Relaxed structures from a DFT study of an O vacancy near the interface of HfO2 on GaN(0001)

They can include metastable forms and reference structures, such as a clean host or a free molecule. Learned potentials proposed many of the starting structures, and made any amorphous part.

A periodic cell (Ga150H8Hf72N150O145, charge -1, net moment 1 μB), relaxed in HSE06:
525
Lattice="11.037 11.47 0 -11.92 11.47 0 0.3635 -0.1144 23.3649" pbc="T T T"
N -2.517 2.599 0.094
N 2.571 3.966 0.118
N -6.563 6.379 0.144
N 4.899 6.37 0.111
N 1.843 7.021 0.142
N -1.225 7.876 0.098
N -10.492 10.25 0.117
N 0.998 10.25 0.12
N -5.199 11.888 0.093
N 6.279 11.88 0.092
N -2.96 14.057 0.081
N -6.138 14.829 0.089
N 5.358 14.818 0.091
N 1.395 18.508 0.103
N -1.68 19.338 0.106
N 0.571 1.587 0.193
N -0.496 4.722 0.154
N -4.478 8.631 0.217
N 6.997 8.629 0.214
N -7.311 9.342 0.223
N 4.172 9.332 0.225
N 0.118 13.036 0.194
N 2.176 15.389 0.184
N -0.95 16.182 0.159
N -3.462 5.633 0.277
N -2.15 10.914 0.341
N 9.33 10.921 0.338
N -3.91 17.098 0.278
N -8.256 12.44 0.364
N 3.236 12.419 0.391
Ga 4.376 4.558 0.717
Ga 0.561 8.426 0.701
Ga -2.664 9.071 0.732
Ga 3.955 16.023 0.722
Ga 0.856 16.73 0.704
Ga 0.123 19.883 0.69
Ga -3.106 20.545 0.735
Ga -0.743 2.91 0.821
Ga 1.267 5.259 0.797
Ga -1.639 6.108 0.823
Ga -5.636 10.07 0.846
Ga 5.841 10.072 0.848
Ga -8.685 10.585 0.761
Ga 2.801 10.579 0.775
Ga -3.433 12.305 0.79
Ga 8.042 12.313 0.784
Ga -1.175 14.372 0.829
Ga -4.367 15.247 0.777
Ga 7.115 15.249 0.781
Ga -2.08 17.569 0.833
Ga 3.564 7.596 0.887
Ga -6.531 13.082 0.879
Ga 4.955 13.082 0.887
Ga 1.81 13.643 0.906
Ga -9.673 13.663 0.9
Ga -5.289 18.323 0.942
Ga 3.096 19.057 0.869
Ga -4.843 6.858 0.956
Ga -11.816 11.381 0.993
Ga -0.339 11.369 1
N 4.447 4.567 2.72
N 0.516 8.385 2.709
N -2.594 9.129 2.734
N 4.016 16.036 2.73
N 0.92 16.78 2.73
N 0.072 19.856 2.703
N -3.038 20.6 2.732
N -0.796 2.999 2.795
N -3.896 3.811 2.76
N 1.361 5.312 2.763
N -1.696 6.098 2.781
N 3.582 7.61 2.818
N -5.651 9.97 2.803
N 5.829 9.968 2.804
N -8.749 10.661 2.759
N 2.732 10.653 2.772
N -3.45 12.226 2.759
N 8.03 12.228 2.757
N -6.541 13.003 2.81
N 4.942 13.002 2.82
N -9.648 13.721 2.836
N 1.825 13.706 2.849
N -1.24 14.462 2.795
N -4.342 15.276 2.754
N -2.141 17.566 2.785
N -5.253 18.318 2.849
N 3.137 19.082 2.809
N -4.806 6.852 2.86
N -0.374 11.402 2.897
N -0.814 22.88 2.89
Ga -2.572 2.531 3.409
Ga 2.699 4.053 3.401
Ga -0.39 4.798 3.41
Ga -3.454 5.583 3.43
Ga 4.891 6.326 3.427
Ga 1.801 7.098 3.397
Ga -1.251 7.889 3.384
Ga -4.347 8.66 3.415
Ga 7.132 8.657 3.412
Ga -7.422 9.406 3.394
Ga 4.061 9.407 3.405
Ga 0.985 10.129 3.43
Ga -2.169 10.905 3.417
Ga 9.31 10.908 3.412
Ga -5.207 11.735 3.429
Ga 6.275 11.736 3.432
Ga -8.311 12.439 3.408
Ga 3.17 12.438 3.413
Ga -3.014 13.999 3.41
Ga -6.121 14.798 3.392
Ga 5.361 14.799 3.398
Ga 2.253 15.523 3.377
Ga -0.818 16.267 3.392
Ga -3.896 17.05 3.426
Ga 4.447 17.798 3.421
Ga 1.356 18.557 3.379
Ga -1.691 19.359 3.379
Ga 0.542 21.599 3.42
Ga 0.507 1.743 3.464
Ga 0.065 13.207 3.469
N -6.113 14.775 5.35
N 0.501 1.757 5.405
N 2.709 4.06 5.364
N -0.384 4.814 5.377
N -3.461 5.588 5.384
N 4.913 6.347 5.376
N 1.816 7.106 5.365
N -1.259 7.881 5.358
N -4.344 8.644 5.373
N 7.134 8.641 5.371
N -7.43 9.399 5.358
N 4.051 9.396 5.366
N 0.956 10.151 5.386
N -2.153 10.92 5.372
N 9.327 10.921 5.369
N -5.215 11.705 5.374
N 6.266 11.702 5.377
N -8.315 12.454 5.361
N 3.166 12.451 5.367
N 0.056 13.224 5.41
N -3.019 13.992 5.376
N 8.462 13.993 5.377
N 5.369 14.774 5.356
N 2.267 15.529 5.353
N -0.825 16.282 5.367
N -3.906 17.057 5.38
N 4.472 17.82 5.373
N 1.373 18.575 5.354
N -1.702 19.351 5.353
N 0.515 21.623 5.378
Ga 2.279 2.264 5.98
Ga -0.816 3.038 6.031
Ga 4.477 4.566 5.99
Ga 1.379 5.327 6.007
Ga -1.696 6.101 6.011
Ga -4.799 6.865 6.004
Ga 6.681 6.864 6.005
Ga 3.584 7.622 5.998
Ga 0.497 8.375 6.018
Ga -2.585 9.144 6.023
Ga 8.895 9.144 6.019
Ga -5.67 9.915 5.997
Ga 5.812 9.914 6
Ga -8.754 10.668 5.991
Ga 2.726 10.667 5.997
Ga -0.383 11.429 5.997
Ga 11.098 11.43 5.992
Ga -3.455 12.203 6.014
Ga 8.025 12.204 6.013
Ga -6.546 12.977 5.968
Ga 4.935 12.977 5.969
Ga 1.838 13.736 5.974
Ga -1.258 14.51 6.027
Ga -4.344 15.27 5.994
Ga 7.137 15.271 5.996
Ga 4.033 16.037 5.982
Ga 0.939 16.795 5.995
Ga -2.135 17.568 6.002
Ga 3.14 19.092 5.989
Ga 0.057 19.843 6.008
N 2.281 2.268 7.927
N 4.488 4.568 7.935
N -5.676 9.91 7.948
N -8.761 10.674 7.941
N 2.718 10.672 7.945
N 11.096 11.45 7.947
N -6.536 12.963 7.909
N 4.944 12.963 7.911
N 1.838 13.737 7.923
N -4.336 15.266 7.948
N 7.145 15.268 7.949
N 4.046 16.039 7.929
N -0.808 3.046 8.007
N 1.38 5.331 7.976
N -1.702 6.101 7.977
N -4.802 6.871 7.968
N 6.676 6.87 7.968
N 3.579 7.622 7.962
N 0.487 8.379 7.978
N -2.585 9.153 7.982
N 8.892 9.153 7.978
N 5.803 9.908 7.95
N -0.384 11.449 7.951
N -3.453 12.191 7.968
N 8.027 12.193 7.967
N -1.251 14.515 8.003
N 0.938 16.8 7.968
N -2.144 17.569 7.969
N 3.137 19.094 7.955
N 0.046 19.85 7.97
Ga 2.727 4.046 8.545
Ga -8.3 12.468 8.533
Ga 3.177 12.468 8.53
Ga -6.114 14.742 8.534
Ga 5.365 14.744 8.529
Ga 2.285 15.517 8.538
Ga 0.533 1.748 8.588
Ga -0.384 4.846 8.638
Ga -3.476 5.594 8.584
Ga 4.906 6.352 8.594
Ga 1.82 7.118 8.607
Ga -1.282 7.879 8.646
Ga -4.354 8.659 8.629
Ga 7.126 8.658 8.63
Ga -7.435 9.406 8.589
Ga 4.045 9.406 8.594
Ga 0.941 10.18 8.563
Ga -2.125 10.926 8.637
Ga 9.354 10.926 8.633
Ga -5.23 11.684 8.582
Ga 6.25 11.683 8.58
Ga 0.091 13.218 8.587
Ga -3.029 13.973 8.579
Ga 8.45 13.974 8.581
Ga -0.825 16.315 8.631
Ga -3.917 17.063 8.58
Ga 4.463 17.823 8.588
Ga 1.378 18.587 8.598
Ga -1.723 19.348 8.637
Ga 0.5 21.649 8.557
N 2.759 4.037 10.483
N -3.5 5.589 10.536
N -7.45 9.415 10.545
N 4.029 9.415 10.55
N 0.934 10.197 10.497
N -5.222 11.671 10.528
N 6.259 11.669 10.525
N -8.278 12.478 10.458
N 3.198 12.478 10.454
N -6.108 14.723 10.461
N 5.372 14.726 10.456
N 2.318 15.508 10.476
N -3.942 17.056 10.531
N 0.494 21.667 10.493
N 0.564 1.764 10.561
N 4.877 6.353 10.56
N 1.797 7.118 10.59
N -1.29 7.88 10.605
N -4.365 8.676 10.582
N 7.114 8.674 10.584
N -2.101 10.936 10.601
N 9.378 10.936 10.598
N 0.121 13.233 10.56
N -3.031 13.953 10.55
N 8.448 13.955 10.552
N -0.817 16.325 10.643
N 4.435 17.825 10.556
N 1.356 18.587 10.581
N -1.732 19.349 10.596
N -0.376 4.858 10.65
Ga 2.367 2.266 11.122
Ga -0.807 3.028 11.065
Ga 4.522 4.527 11.119
Ga 1.466 5.282 11.137
Ga -4.815 6.894 11.142
Ga 6.666 6.892 11.143
Ga 0.469 8.451 11.123
Ga -8.772 10.717 11.079
Ga 2.705 10.719 11.08
Ga 4.952 12.96 11.146
Ga 1.923 13.737 11.117
Ga -1.249 14.496 11.064
Ga -4.373 15.254 11.05
Ga 7.104 15.256 11.053
Ga 4.08 15.998 11.114
Ga 1.024 16.751 11.128
Ga 0.027 19.918 11.113
Ga 3.565 7.656 11.192
Ga 11.138 11.45 11.246
Ga -3.48 12.139 11.164
Ga 7.999 12.14 11.162
Ga -6.526 12.959 11.162
Ga 3.121 19.125 11.187
Ga -1.779 6.123 11.304
Ga -2.602 9.159 11.335
Ga 8.878 9.158 11.331
Ga -5.709 9.938 11.261
Ga 5.771 9.939 11.264
Ga -0.341 11.45 11.253
Ga -2.218 17.59 11.292
O -0.883 2.795 12.914
O 2.054 5.281 12.95
H -2.629 9.251 12.891
H 8.855 9.25 12.887
O -8.975 11.029 12.862
O 2.495 11.033 12.86
O 4.921 12.746 12.945
O -1.329 14.257 12.913
O -4.408 15.152 12.92
O 7.07 15.159 12.923
O -7.133 15.694 12.944
O 4.347 15.703 12.94
O 1.61 16.752 12.942
O 2.497 2.389 13.014
O -5.076 6.903 12.982
O 6.403 6.891 12.984
O 0.635 8.637 12.996
O -6.557 12.741 12.964
O 2.047 13.864 13.007
O 0.19 20.099 12.985
O 0.334 0.09 13.114
O -2.215 6.252 13.079
O 3.394 7.87 13.076
O -5.837 9.922 13.12
O 5.649 9.922 13.123
O -0.113 11.557 13.123
O -3.616 12.083 13.085
O 7.863 12.09 13.083
O -2.652 17.71 13.066
O 2.946 19.343 13.071
Hf 1.533 7.059 13.903
Hf -3.107 13.943 13.901
Hf 8.374 13.948 13.898
Hf 1.091 18.524 13.895
Hf 0.692 1.942 13.98
Hf 0.25 13.412 13.981
Hf -5.052 5.107 14.087
Hf -5.493 16.565 14.086
Hf -6.34 8.05 14.178
Hf 5.14 8.041 14.186
Hf -8.011 12.303 14.169
Hf 3.477 12.304 14.154
Hf 3.338 4.357 14.344
Hf -10.256 10.212 14.325
Hf 1.225 10.214 14.344
Hf 2.893 15.823 14.337
O 4.699 6.037 14.611
Hf -4.608 11.1 14.616
Hf 6.88 11.095 14.612
O 4.253 17.517 14.606
O -0.041 6.007 14.695
O -0.482 17.474 14.695
O -2.481 4.108 15.046
Hf -2.055 6.201 15.019
O -4.675 9.029 14.991
O 6.813 9.018 14.985
Hf -2.496 17.663 15.005
O -10.054 12.289 15.148
O 1.435 12.289 15.145
O -2.934 15.565 15.052
O 1.482 3.433 15.181
O -8.412 10.472 15.174
O 3.087 10.469 15.159
O 1.016 14.91 15.174
O -1.012 1.838 15.354
O 2.415 5.933 15.431
O -1.468 13.315 15.364
O 3.524 14.015 15.417
O 1.968 17.393 15.435
O 1.445 8.302 15.483
O 5.135 11.873 15.527
O -4.195 13.176 15.49
O 7.318 13.193 15.502
O -7.956 14.004 15.455
O -4.493 17.748 15.546
O 0.999 19.774 15.469
O -4.052 6.3 15.556
O -6.364 11.857 15.55
O -0.154 10.181 15.813
O -5.914 15.562 15.776
O 5.57 15.576 15.772
O -0.599 21.648 15.789
O -2.95 10.756 15.878
O 8.547 10.754 15.855
O -7.196 8.397 16.099
O 4.277 8.388 16.104
O -1.803 7.958 16.241
O -2.232 19.429 16.203
Hf 0.693 4.96 16.331
Hf 0.25 16.436 16.337
Hf -3.654 8.891 16.674
Hf 7.853 8.905 16.66
Hf -1.207 11.673 16.687
Hf 10.283 11.668 16.68
Hf -5.916 13.697 16.694
Hf 5.579 13.707 16.708
Hf 4.209 10.405 16.847
Hf -2.109 3.154 16.895
O -1.494 5.272 16.866
Hf -7.305 10.393 16.87
Hf -2.548 14.615 16.91
O -1.962 16.752 16.858
Hf 2.974 7.143 17.018
Hf -9.402 13.698 17.047
Hf 2.113 13.67 17.023
Hf 2.55 18.609 17.007
O 6.239 10.184 17.136
Hf -0.443 20.072 17.148
Hf -0.009 8.606 17.191
O -5.268 10.172 17.164
O 2.435 4.359 17.348
O 4.652 5.884 17.323
O 4.164 17.344 17.319
Hf -4.851 5.477 17.42
O 1.957 15.78 17.357
Hf -5.242 16.933 17.415
O 0.722 6.607 17.505
O 0.402 12.72 17.539
O 0.275 18.094 17.509
O 0.851 1.198 17.561
O -0.09 3.581 17.573
O -4.388 14.918 17.565
O 7.096 14.945 17.571
O -0.568 15.121 17.642
O -8.375 12.006 17.719
O 3.124 11.982 17.678
O -4.581 7.521 17.893
O 6.948 7.503 17.864
O 2.033 8.898 17.884
O 1.625 20.382 17.864
O -2.099 12.927 18.046
O 9.36 12.921 18.032
O -7.499 14.309 18.102
O 4.019 14.322 18.053
O -0.844 10.24 18.208
O -1.299 21.662 18.182
O 5.658 12.395 18.334
O -5.806 12.406 18.352
O -3.288 9.607 18.682
O 8.184 9.608 18.669
Hf 3.821 4.745 18.804
O -3.074 5.836 18.829
O 4.418 9.814 18.826
Hf 3.298 16.184 18.839
Hf -1.115 5.666 18.865
O -7.08 9.866 18.87
Hf -1.564 17.066 18.869
O -3.544 17.224 18.858
O 3.055 6.719 19.085
O -1.022 7.686 19.117
O 2.639 18.217 19.088
O -1.634 19.093 19.131
Hf 0.048 2.276 19.192
Hf -5.113 10.583 19.188
Hf 6.352 10.591 19.176
Hf -0.314 13.785 19.205
O -6.065 16.323 19.243
O 5.406 16.35 19.235
O 2.118 2.77 19.323
O 1.866 14.037 19.29
O -1.387 3.755 19.628
Hf -7.569 12.651 19.615
Hf 3.831 12.701 19.608
Hf -3.592 7.625 19.72
Hf -8.62 8.898 19.731
Hf 2.84 8.967 19.732
O -1.866 15.154 19.664
Hf -3.994 19.072 19.678
Hf -1.832 10.537 19.96
Hf 9.629 10.495 19.951
O -0.078 0.567 20.296
O 2.315 10.754 20.342
O -5.066 8.924 20.448
O 6.433 8.915 20.42
O -9.161 10.648 20.421
O -3.574 11.664 20.443
O 7.902 11.652 20.436
O -0.547 12.138 20.38
O -6.209 11.56 20.748
O 5.248 11.556 20.73
O -6.37 13.999 20.695
O 5.113 14.001 20.669
O 1.357 5.123 20.791
O 0.803 19.26 20.762
O 1.347 7.913 20.86
O 3.9 4.714 20.957
O -2.439 8.782 20.984
O 3.567 16.191 21.03
O -2.918 20.243 21.009
O -1.403 5.927 21.069
O 3.996 7.95 21.134
Hf 5.726 15.913 21.12
O -1.797 17.334 21.094
O -4.577 6.478 21.184
O -7.503 7.896 21.171
O -0.318 9.919 21.235
O -0.102 14.522 21.242
Hf -5.756 15.905 21.151
O -5.019 17.942 21.174
O -0.777 21.339 21.247
O 0.185 2.848 21.289
Hf -0.643 7.873 21.296
O -8.978 12.947 21.303
O -3.995 14.899 21.295
O 7.511 14.883 21.276
Hf 2.13 17.857 21.296
Hf -1.14 19.312 21.313
Hf 2.131 3.348 21.44
Hf 2.637 6.455 21.422
O 2.541 12.962 21.397
Hf 1.846 14.919 21.448
Hf -4.828 12.838 21.516
Hf 6.624 12.823 21.5
Hf -10.491 11.41 21.621
Hf 1.008 11.478 21.642
Hf -1.487 3.94 21.667
Hf -1.9 15.383 21.691
Hf 5.791 8.029 22.05
Hf -5.725 8.007 22.081
H -3.212 5.761 22.655
H -1.668 10.794 22.699
H 9.799 10.797 22.695
H -7.942 12.431 22.712
H 3.539 12.421 22.74
H -3.647 17.214 22.652
